First-principles data

Sr2ZnTeO6 [C2/m, #12] (+1.5% biaxial strain in the (001) plane, other dimensions held) was studied in DFT (PBEsol), where its average electron effective mass equals 0.38 mₑ.
Within PBE+D3(BJ), As2S3 [P-1, #2] (-0.75% uniaxial strain along [100]) is found to have an average electron effective mass of 0.60 mₑ.
Within rSCAN, Li3PS2Se2 [Fmm2, #42] (-4.5% uniaxial strain along [001], other dimensions held) is found to have an average electron effective mass of 0.57 mₑ.
Within DFT (PBE), ordered Mg0.6Zn0.4O [C2/m, #12] (+1.6% biaxial strain in the (001) plane, other dimensions held) is found to have an average electron effective mass of 0.26 mₑ.
B2NP [R3m, #160] was studied in DFT (PBE) (remark: doubtful: the gap is so narrow that the bands may be inverted), where its average electron effective mass equals 0.41 mₑ.
Within DFT (PBEsol), BAlAsSb [R3m, #160] is found to have an average electron effective mass of 0.32 mₑ.
HfWO5 [Pmn21] was studied in DFT (PBEsol), where its average electron effective mass equals 0.74 mₑ.
B5P3As2 [R3m, #160] (+1% biaxial strain in the (0001) plane) was studied in SCAN, where its average electron effective mass equals 0.32 mₑ.
WMo3Se6Te2 [P3m1] was studied in optB88-vdW, where its average electron effective mass equals 0.81 mₑ.
Within rev-vdW-DF2, GaB3N4 [C2/m, #12] is found to have an average electron effective mass of 0.71 mₑ.
Within DFT (PBE), ScInBi2O6 [R3, #146] is found to have an average electron effective mass of 0.78 mₑ.
Within DFT (PBEsol), CO2 [C2, #5] (-1.5% biaxial strain in the (001) plane) (remark: doubtful) is found to have an average electron effective mass of 1.67 mₑ.
ScPO4 [I-4, #82] was studied in DFT-LDA, where its average electron effective mass equals 0.68 mₑ.
ordered W0.75Mo0.25S2 [P-6m2, #187] (at 3 GPa) was studied in PBE+D3(BJ), where its average electron effective mass equals 0.50 mₑ.
SrPbSe2 [R-3m, #166] was studied in DFT-LDA, where its average electron effective mass equals 0.20 mₑ.
Within DFT-LDA, YSc2InN4 [P1] is found to have an average electron effective mass of 0.27 mₑ.
WTeMo2O12 [I4mm, #107] (+3% biaxial strain in the (001) plane) was studied in DFT (PBE), where its average electron effective mass equals 0.35 mₑ.
GaAlP2 [P3m1] (+0.8% uniaxial strain along [0001]) was studied in BLYP, where its average electron effective mass equals 0.12 mₑ.
Na3SbO4 [P-43n, #218] (+2% biaxial strain in the (111) plane, other dimensions held) was studied in r2SCAN meta-GGA, where its average electron effective mass equals 0.43 mₑ.
Within r2SCAN meta-GGA, Na2La2Ti3O10 [I4/mmm] is found to have an average electron effective mass of 0.64 mₑ.
AgAu3O2 [R-3m, #166] was studied in r2SCAN+rVV10, where its average electron effective mass equals 0.71 mₑ.
La5YO9 [Cm, #8] (-2.4% biaxial strain in the (010) plane) was studied in DFT (PBEsol), where its average electron effective mass equals 1.32 mₑ.
CsBaI3 [Pm-3m, #221] was studied in AM05, where its average electron effective mass equals 0.32 mₑ.
Measurements on unstrained ZnS (phase not stated) find an electron mass of 0.28 m_e (300 K). Within RPBE, ZnS [P3m1, #156] (-1.2% uniaxial strain along [0001]) is found to have an average electron effective mass of 0.20 mₑ.
Within DFT (PBE), ordered Ga1.5Al0.5O3 [R3, #146] (+4.5% biaxial strain in the (0001) plane) is found to have an average electron effective mass of 0.22 mₑ.
SiGe [R-3m] was studied in LAK, where its average electron effective mass equals 0.28 mₑ.
Within DFT-LDA, ordered CaZr0.5Ti0.5O3 [I4/m, #87] (remark: doubtful) is found to have an average electron effective mass of 0.92 mₑ.
ordered GeS0.25Se1.75 [C2, #5] (+1.5% biaxial strain in the (010) plane) was studied in PBE+D3(BJ) (remark: doubtful: it relaxed to a cell whose proportions differ from the given one's by over 8%), where its average electron effective mass equals 0.51 mₑ.
Within DFT (PBE), ordered ZnGa0.5Al1.5O4 [Cm, #8] is found to have an average electron effective mass of 0.30 mₑ.
cubic K2SiF6 (-0.8% uniaxial strain along [001]) was studied in BLYP, where its average electron effective mass equals 0.55 mₑ.
Within DFT (PBE), AlB3N2P2 [R3m, #160] (at 3 GPa) is found to have an average electron effective mass of 0.41 mₑ.
ordered AlAs0.25P0.75 [P-43m, #215] was studied in DFT (PBEsol), where its average electron effective mass equals 0.29 mₑ.